Calculated properties

gas-phase dissociation SnMe2(OH)2⁻ → SnMe2(OH) + OH⁻; ωB97M-V//ωB97X-D3(BJ) (remark: not checked against measurements); reaction energy for dissociation at 0 K: 2.35 eV
adsorbate-free Ru (0001) facet, C atom (bonded to 3 C and Pt) of intact adsorbed Pt(MeCp)Me3, θ = 0.99 nm⁻²; r2SCAN+rVV10 (remark: partly dissociated, with a bond stretched by over 18%; at best metastable, as a reacted form is lower); C-C bond length (min): 1.43 Å; longest C–C bond length: 1.49 Å; C–Pt bond length: 2.35 Å; height z (z = 0 at the top heavy atom of the adsorbate-free surface): 3.0 Å
gaseous W(CO)3(N2)⁺, doublet, cation of: tricarbonyl(dinitrogen)tungsten; ωB97X-D3(BJ); zero-point energy: 0.893 eV
W in Im-3m, substitutional Fe; GGA-PBEsol; local magnetic moment of the Fe defect atom, positive when parallel to the cell's total moment: 2.19 μ_B
gaseous AlCl2(dmae), name: dichloro(2-dimethylaminoethoxo)aluminium; PBE0-D3(BJ)//ωB97X-D3(BJ) (remark: not checked against measurements); IE_v: 9.58 eV; adiabatic IP: 9.12 eV
vapor-phase oxidative addition (OA) step Ni(CO)<sub>3</sub> + HI → NiHI(CO)<sub>3</sub>; transition-state theory with Eckart tunneling on PW6B95-D3(BJ)//ωB97X-D3(BJ) (remark: the same calculation in ωB97M-V missed its lab check on rates; one step's saddle wasn't found in DFT; may be far slower at low pressure); log10 rate constant (cm3 molecule-1 s-1, 100 °C, high-P limit): -15.4; log10 rate constant (cm3 molecule-1 s-1, 200 °C, high-P limit): -14.9; log10 rate constant (cm3 molecule-1 s-1, 300 °C, high-P limit): -14.6; log10 rate constant (cm3 molecule-1 s-1, 400 °C, high-P limit): -14.4
wurtzite AlN with B on 4.17% of the cation sites and La on 4.17% of the cation sites, stress-free, one quasi-random Al44B2La2N48 cell, single domain; GGA-PBEsol (remark: not checked against measurements); elastic constant C<sub>11</sub>: 343 GPa; elastic constant C<sub>12</sub>: 136 GPa; elastic constant C<sub>13</sub>: 111 GPa; elastic constant C<sub>33</sub>: 339 GPa; elastic constant C<sub>44</sub>: 98 GPa
bare, unpassivated (110) RuAl, surface Al atom (bonded to 8 Ru and 6 Al; 2.1 Å below the surface's top heavy atom; one of 8 alike); r2SCAN on r2SCAN+rVV10 geometries; initial-state Bader charge of Al (no core hole): 2.07 e; Bader charge on Al in the core-hole state, including the charge of the hole: 0.59 e
Si(111), with one F on each top Si atom, surface F atom (bonded to Si, and to Hf of the adsorbate; level with the adsorbate-free surface's top heavy atom) beside reacted HfCl4 (split into Cl3FHf (with F from the slab, on F) and Cl (on Si)), coverage 0.87 per nm²; HSE06 ΔSCF on r2SCAN+rVV10 geometries (remark: its lab check passed, but had no case like this; an idealized termination; other products may be lower); F 1s XPS peak position on a binding-energy scale zeroed at the adsorbate-free surface's vacuum level and calibrated with one measured line: 692.49 eV
ScSi in Cmcm, migration of a lattice Si atom into a neighboring V_Si site, migration path of 2.43 Å, initial-to-final site vector (0, -0.16, -0.5) in crystal coordinates; GGA-PBEsol (remark: not checked against measurements; not relaxed in its magnetic state); migration barrier: 0.57 eV
hexagonal GeO<sub>2</sub>, O vacancy defect, charge +1, spin 1/2, about C1 symmetry, nucleus: Ge with 4 O at 1.74 to 1.75 Å, 3.18 Å from the atom with the most spin; HSE (remark: this charge is never the stable one; the isotropic part lacks core polarization); ⁷³Ge Fermi contact hyperfine interaction: -24.6 MHz; anisotropic ⁷³Ge hyperfine coupling constant b (A∥ = a + 2b): -1.13 MHz
2H-MoS<sub>2</sub>, Au interstitial; HSE (remark: a lower state may be missing; spin-orbit coupling matters here, and is left out; less sure for a partly filled d or f shell; this method missed its lab check); E(+/-) - E<sub>VBM</sub>: 1.29 eV; E<sub>CBM</sub> - E(+/-): 0.16 eV